Ba2Cu3I2O4 [#139] was studied in r2SCAN, where its N(EF) including spin-orbit coupling equals 0.14 per eV per atom.
Within r2SCAN, Pd3RhTe2 [#72] is found to have a N(EF) including spin-orbit coupling of 0.74 per eV per atom.
ScW4Y [#216] was studied in r2SCAN, where its N(EF) including spin-orbit coupling equals 1.06 per eV per atom and its cohesive energy Ec including the spin-orbit interaction equals 6.24 eV per atom.
Se6Ta2Ti [#12] was studied in r2SCAN+rVV10, where its N(EF) including spin-orbit coupling equals 0.46 per eV per atom.
TiTaCr [Imma] was studied in r2SCAN, where its N(EF) including spin-orbit coupling equals 1.21 per eV per atom and its cohesive energy Ec including the spin-orbit interaction equals 5.04 eV per atom.
Ta6NiRu5 [Immm] was studied in r2SCAN, where its N(EF) including spin-orbit coupling equals 0.79 per eV per atom and its cohesive energy Ec including the spin-orbit interaction equals 7.00 eV per atom.
Within r2SCAN, Ca3PtSr [#65] is found to have a N(EF) including spin-orbit coupling of 0.69 per eV per atom.
IrLa4Te3 [#65] was studied in r2SCAN+rVV10, where its N(EF) including spin-orbit coupling equals 0.69 per eV per atom.
ScHf2Co4Si4 [Immm] was studied in r2SCAN, where its N(EF) including spin-orbit coupling equals 0.45 per eV per atom and its cohesive energy Ec including the spin-orbit interaction equals 5.58 eV per atom.
Mo3Pt2Rh3 [#47] was studied in r2SCAN, where its N(EF) including spin-orbit coupling equals 0.77 per eV per atom.
Within r2SCAN, CuGaPt6 [#123] is found to have a N(EF) including spin-orbit coupling of 0.94 per eV per atom.
SrMg2IrGa [P4/mmm] was studied in r2SCAN, where its N(EF) including spin-orbit coupling equals 0.31 per eV per atom.
MgNi2Sn4 [R-3m] was studied in r2SCAN, where its N(EF) including spin-orbit coupling equals 0.33 per eV per atom.
Within r2SCAN+rVV10, BaPaSe4Tl2 [#10] is found to have a N(EF) including spin-orbit coupling of 0.39 per eV per atom.
Within r2SCAN, V2RhIr [Cmmm] is found to have a N(EF) including spin-orbit coupling of 0.60 per eV per atom and a cohesive energy Ec including the spin-orbit interaction of 5.74 eV per atom.
Within r2SCAN, Nb14WIr [Cmmm] is found to have a N(EF) including spin-orbit coupling of 0.96 per eV per atom and a cohesive energy Ec including the spin-orbit interaction of 6.55 eV per atom.
Within r2SCAN, AuNbPdTa [#99] is found to have a N(EF) including spin-orbit coupling of 1.00 per eV per atom.
Hf9Mo4Ni [P63/mmc] was studied in r2SCAN, where its N(EF) including spin-orbit coupling equals 0.83 per eV per atom.
Within r2SCAN, Ge4Ir3 [#12] is found to have a N(EF) including spin-orbit coupling of 0.45 per eV per atom.
Ta6Ti2W [#164] was studied in r2SCAN, where its N(EF) including spin-orbit coupling equals 1.17 per eV per atom and its cohesive energy Ec including the spin-orbit interaction equals 6.87 eV per atom.
Within r2SCAN, NbSb4Ta [#8] is found to have a N(EF) including spin-orbit coupling of 0.12 per eV per atom.
Within r2SCAN+rVV10, La3RhTe2 [#139] is found to have a N(EF) including spin-orbit coupling of 0.68 per eV per atom.
AlNi6Sb [#123] was studied in r2SCAN, where its N(EF) including spin-orbit coupling equals 0.62 per eV per atom.
C3Hf4Ru12 [#123] was studied in r2SCAN, where its N(EF) including spin-orbit coupling equals 0.54 per eV per atom and its cohesive energy Ec including the spin-orbit interaction equals 6.69 eV per atom.